First-principles data

crystal  space group  case  method  remark  result
InMe2Cl adsorbed on α-cristobalite SiO2(101) with 4.9 single silanols per nm²  -  coverage 0.61 per nm², intact  r²SCAN+rVV10  -  closest bonding distance of adsorbate In to surface O 2.35 angstrom; min. d(H···Cl), H-bond with surface O-H as the donor 2.14 angstrom; largest Δr(In–Cl) upon adsorption 0.113 angstrom
amorphous indium gallium zinc oxide with an atomic ratio of In:Ga:Zn = 1:1:2  -  O atom (bonded to 1 In, 1 Ga and 2 Zn; 2.57 Å from the defect) at an O vacancy holding two H (charge +2; as one H on metal and a hydroxyl; the missing O was bonded to 1 In and 3 Zn; nearest metals Zn at 2.0 Å, Zn at 2.0 Å, In at 2.1 Å, Zn at 2.4 Å and Zn at 3.6 Å)  HSE06 on r²SCAN geometries  such values missed their lab check; a learned potential made the glass  ¹⁷O quadrupole coupling constant (C_Q) 3.60 MHz
gas-phase reaction BiH2(NiPr2) → BiH2 + NiPr2  -  -  a collision-limit estimate on ωB97M-V//PBE0-D3(BJ)  not checked against measurements  log10 of the upper-bound first-order rate constant (s⁻¹) in the high-pressure limit at 200 °C 2.2; log10 of the upper-bound first-order rate constant (s⁻¹) in the high-pressure limit at 300 °C 5.0; log10 of the upper-bound first-order rate constant (s⁻¹) in the high-pressure limit at 400 °C 7.0
2×1-reconstructed Si(100) slab with both atoms of every dimer singly H-terminated  -  Al atom (in C4H10Al; bonded to 2 C, and to Si of the surface) of the adsorbed product of the step Si-H* + AlEt3 → Si-AlEt2* + C2H6, coverage 0.85 per nm²  r²SCAN+rVV10  the product may have lower forms  bond distance R(Al–C) 1.96 angstrom; aluminum–silicon bond distance to the surface 2.46 angstrom; vertical position with respect to the top non-H surface atom prior to adsorption 2.3 angstrom
F⁻-induced Si–N bond scission in Si(NH2)3-N(SiH3)2 (a cluster representing silicon nitride) in water  -  3 further explicit waters, etchant at 1 mol/L, associative path  r²SCAN-D4/SMD//B3LYP-D4  this method missed its lab check; the change with temperature is unreliable; ωB97M-V's Si-N barriers are far below those from measured etch rates  per-bond log10 TST rate (rate in s⁻¹) for 1 M etchant at T = 80 °C 0.3
surface reaction cyclo[CCHCHCHCH](ads) → cyclo[CCCHCHCH](ads) + H(ads) on Rh(211)  -  -  r²SCAN+rVV10//rev-vdW-DF2  not checked against measurements; the slab's lower magnetic state isn't used  ΔE_rxn (species adsorbed separately) 0.27 eV
one Hf atom on free-standing pristine monolayer 1H-WS2  -  -  r²SCAN+rVV10  this method missed its lab check  ETS (through-sheet penetration, free atom = 0) 1.10 eV; ΔETS for passing through the sheet (ref. bulk Hf) 7.79 eV
glassy InGaZnO4  -  Ga atom (bonded to 4 O at 1.83 to 1.85 Å), defect-free, quenched sample 6  r²SCAN with semicore states  such values missed their lab check; a learned potential made the glass  quadrupole interaction constant C_Q of the ⁷¹Ga nucleus 14.1 MHz
Al_Hf–V_O pair at the 180° (010) DW in polar o-phase HfO2 (Pca2_1)  -  with the tetragonal pattern reversed and the polar layers in register, which is locally Pbca, charge +1, defect at (0, 0, 0) and (0.25, -0.25, 0.25) of the non-polar parent's cell, 3-fold O site, one defect per 53 Å² of wall, wall moving with oxygen staying in its cation tetrahedron  HSE06 on r²SCAN+rVV10 geometries  not checked against measurements; the top may be too high, as the path runs back on itself; uncorrected for its images' field, which can attract the wall  Ea for the wall step through the defect, easier direction 1.160 eV; migration barrier for the domain-wall step through the defect, harder direction 1.301 eV; overall DW propagation barrier across the defect site (easier direction) 1.934 eV; maximum cumulative energy rise as the domain wall passes the defect, harder direction 2.279 eV
an extra Al atom in hydrogenated amorphous silicon carbide (SiC:H) with 42% H  -  charge +3, mean over cells' lowest sites  r2SCAN  this method missed its lab check; the glass is a bond-switching model  NN distance around Al 1.66 angstrom
first intermediate in the aqueous cleavage of the Si-H bond of Si(GeH3)(SiH3)(OH)-H (a cluster model of SiGe) by F⁻  -  3 further explicit waters, etchant at 1 mol/L, associative path; at this point: adduct  ωB97M-V/SMD//B3LYP-D4  -  Si–H(leaving group) Wiberg bond index 0.86; charge of the central Si in Knizia's intrinsic atomic orbital scheme 0.96 e; IAO charge on the leaving H -0.20 e; WBI of the newly formed Si–F bond 0.37
ordered Hf0.5Zr0.5O2  No. 7  interstitial hydrogen, polar orthorhombic phase, Hf and Zr in alternate (001) planes, charge 0, spin 1/2, about C1 symmetry, nucleus: Zr with 7 O at 2.03 to 2.29 Å, 3.55 Å from the atom with the most spin  PBEsol on HSE06 geometries  hardly checked against measurements for such a metal; this charge is never the stable one; much of the isotropic part may be the PAW potential's error; the isotropic part is numerically unsure by about 3 MHz; the orbital term is left out, and may be large; the isotropic part lacks core polarization  isotropic hyperfine parameter a for zirconium-91 -9.78 MHz
gas-phase dissociative electron attachment e⁻ + TiCl3(OMe) → TiCl3⁻ + OCH3  -  -  CCSD(T)//ωB97X-D3(BJ)  not checked against measurements; a large triples correction  thermochemical reaction threshold ΔE(0 K) 2.36 eV
bilayer BN (0° twist, sliding from Ab Bc to Ab Ca)  -  under a vertical pressure of 2 GPa, sites lettered from the bottom, anions in capitals  r²SCAN+rVV10  not checked against measurements  lattice constant (fixed at the monolayer value) 2.498 angstrom; change in the potential step ΔV = V(vacuum above) − V(vacuum below) -333.5 mV; 2D switchable OOP polarization (half the absolute change in dipole moment per area) 1.476 pC/m; E_barrier for interlayer sliding 7.00 meV per unit cell; areal sliding energy barrier 1.296 meV/Å²; maximum lateral force per unit area during interlayer sliding 447 MPa
gaseous CoOF2  -  name: difluorooxocobalt  ωB97M-V//ωB97X-D3(BJ)  -  anion energy change on optimisation from the neutral molecule's geometry -0.98 eV
α-In2Se3-structured Ga2S3 single layer  -  uniform polarization reversal at fixed lattice  HSE06 on r²SCAN+rVV10 geometries  not checked against measurements; not at this method's own saddle  switching barrier 75.04 meV per 5-atom cell
Ni12P5  I4/m  r2SCAN structure  LAK + Boltzmann transport with a constant mean free path  not checked against measurements  orbital magnetoresistance with the field perpendicular to the current (three-axis average, field × mean free path = 100 T nm) 2.7 %; orbital magnetoresistance with the field perpendicular to the current (three-axis average, field × mean free path = 1000 T nm) 62 %; three-axis-averaged longitudinal orbital magnetoresistance at Bλ = 100 T·nm 1.1 %; three-axis-averaged longitudinal orbital magnetoresistance at Bλ = 1000 T·nm 18 %
cleavage of chlorine from surface-bound SiHCl2, with SiHCl and Cl both staying adsorbed, on Mo3Si(110) terminated by silicon  -  -  harmonic transition-state theory on rev-vdW-DF2  this method missed its lab check on barriers  log10 of the forward rate constant in s⁻¹ at 200 °C 10.6; log10 of the forward rate constant in s⁻¹ at 300 °C 10.9; log10 of the forward rate constant in s⁻¹ at 400 °C 11.2; log10 of the backward rate constant in site⁻¹ s⁻¹ at 300 °C and unit coverages 10.5
gas-phase dissociation SiHEt → SiH + C2H5  -  -  r²SCAN-D4//ωB97X-D3(BJ)  not checked against measurements  dissociation energy at 0 K 2.74 eV
Pt(CH3C(O)CHC(CH2)O) adsorbed on Pt(111)  -  -  RPBE//rev-vdW-DF2  the same calculation in rev-vdW-DF2 missed its lab check  formation energy taking Pt(s), CH4(g), H2O(g) and H2(g) as the reference states 7.92 eV
clean Si(001)-2×1 with +1.5% in-plane biaxial strain  -  neutral Sn atom on Si's site, 2.44 nm² cell  r²SCAN+rVV10  this method missed its lab check  layer-9-to-top-layer segregation energy, negative values favour segregation -0.90 eV; energy change on moving the atom from the ninth to the second layer -0.29 eV; segregation energy from layer 9 to layer 3 (between dimer rows), negative if favorable -0.36 eV; ΔE(9→4) between dimer rows, negative when favorable -0.26 eV; segregation energy from the ninth to the fourth atomic layer (under a dimer row), negative if favourable 0.15 eV; E_seg(9→6), negative = favourable -0.02 eV
dissociation of cyclic CH(SiI2)CHCHCHCH* into (Cp)* + SiI2* on Ni/Si-terminated NiSi(111)  -  -  harmonic transition-state theory on r²SCAN+rVV10//rev-vdW-DF2  the same calculation in rev-vdW-DF2 missed its lab check on barriers; the surface itself rearranges; a bond is so stretched that an adsorbate may be little more than its pieces  log10 of the backward rate constant in site⁻¹ s⁻¹ at 300 °C and unit coverages 1.8
alpha-Al2O3  R-3c  Cd on Al's site, net spin 2 μB at charge +1 and 1 μB at charge 0  HSE06  -  ΔQ (+1/0) 1.27 amu^½ Å; ΔR_max between charge states +1 and 0 0.08 angstrom
rutile germanium oxide  -  interstitial copper, in the lowest form on its migration path  HSE06  the supercell may bias an open shell's anisotropy; not checked against measurements  lowest principal value of the force dipole tensor at defect charge q = +2, Fermi level at the top of the valence band (positive when it dilates the crystal) 10.1 eV; second-largest principal value of the elastic dipole tensor Pij at q = +2 with the Fermi level at the valence band edge (positive sign for expansion) 22.8 eV; P1 in the +2 charge state for EF = Ev (elastic dipole principal values ordered P1 ≥ P2 ≥ P3, positive for dilatation of the crystal) 30.6 eV